DFT results

Q: What does DFT (PBEsol) give for the band of the Si-O stretch of OH bonded to Si (mixed with the motion of the slab's own bonds; bend of OH bonded to Si; the higher in wavenumber of 2 such; 2 modes per cell) at the reacting site after the step O-H* + SiMe3(NEt2) → O-SiMe2(NEt2)* + CH4 on (101)-oriented alpha-cristobalite SiO2 with 4.9 Q3 Si-OH surface sites per nm² (1.6 nm² cell) (remark: not checked against measurements; the product may have lower forms; rough, from few k-points)?
A: The infrared intensity (per cell, summed over both in-plane directions) is 210 km/mol.